second transition state in the aqueous cleavage of the Si-C bond of SiF3-CH=CH2 (a cluster model of a low-k film, as made or after a plasma) by OH⁻, 3 further explicit waters, etchant at 1 mol/L, associative path; at this point: Si-O forms; B3LYP-D4/C-PCM; Si–C distance to the leaving group 1.893 angstrom; imaginary-mode frequency ν$_{i}$ (magnitude) 65 cm⁻¹; internuclear distance of the nascent Si–O bond 2.883 angstrom; angle between the incoming and leaving groups at the reaction center 83 degrees
first intermediate in the aqueous cleavage of the Si-C bond of SiF3-CH2NH2 (a cluster model of a low-k film, as made or after a plasma) by HF2⁻, 3 further explicit waters, etchant at 1 mol/L, associative path; at this point: adduct; B3LYP-D4/C-PCM; Si–C distance to the leaving group 1.890 angstrom
transition state of the gas-phase ligand exchange Sn(CH3)4 + Si(CH3)3(N(CH3)2) → Sn(N(CH3)2)(CH3)3 + Si(CH3)4, S = 0 pathway; ωB97X-D3(BJ); distance between the Si and C atoms of the bond being made 2.30 angstrom; MBO of the forming Si–C bond 0.58
transition state of the gas-phase reaction RuCp2 + Si(OH)(OSiH3)3 → RuCp(OH) + Si(OSiH3)3(cyclo[CHCHCHCHCH]), singlet path, step 2 of 2; second reactant: a molecular model of a lone silanol; surface modeled: silica; ωB97X-D3(BJ) (remark: another of the model's groups binds in the highest saddle, which may lie too low); distance between the Si and C atoms that become bonded in the reaction 1.86 angstrom; bond order (Mayer) of the Si–C bond formed on going from reactants to products 1.03
first transition state in the aqueous cleavage of the Si-C bond of Si(OH)3-CH2F (a cluster model of a low-k film, as made or after a plasma) by acid hydrolysis with H3O⁺, 3 further explicit waters, etchant at 1 mol/L, associative path; at this point: Si-O forms; B3LYP-D4/C-PCM; Si–C distance to the leaving group 1.883 angstrom; imaginary-mode frequency ν$_{i}$ (magnitude) 97 cm⁻¹; internuclear distance of the nascent Si–O bond 2.405 angstrom; angle between the incoming and leaving groups at the reaction center 76 degrees
product complex of the gas-phase silylation Mo(CH2CHCH2)Cp(CO)2 + Si2Cl6 → Mo(SiCl3)Cp(CO)2 + SiCl3CH2CHCH2, multiplicity = 1; ωB97X-D3(BJ); distance between the Si and C atoms that become bonded in the reaction 1.85 angstrom; bond order (Mayer) of the Si–C bond formed on going from reactants to products 1.10
second transition state in the aqueous cleavage of the Si-C bond of Si(OH)2-CH2 in the ring Si(OH)2CH2(SiH2CH2)2 (a cluster model of SiC or SiCO) by HF, 3 further explicit waters, etchant at 1 mol/L, associative path; at this point: Si-C breaks and 2 H transfers; B3LYP-D4/C-PCM; Si–C distance to the leaving group 2.835 angstrom; imaginary-mode frequency ν$_{i}$ (magnitude) 307 cm⁻¹
the reactant complex of the gas-phase reaction MoH2Cp2 + Si(OCH3)(OSiH3)3 → MoH2(CH3O)Cp + Si(OSiH3)3(cyclo[CHCHCHCHCH]), singlet; second reactant: a molecular model of a methoxy group; surface modeled: silica; ωB97X-D3(BJ); distance between the Si and C atoms that become bonded in the reaction 4.20 angstrom; bond order (Mayer) of the Si–C bond formed on going from reactants to products 0.00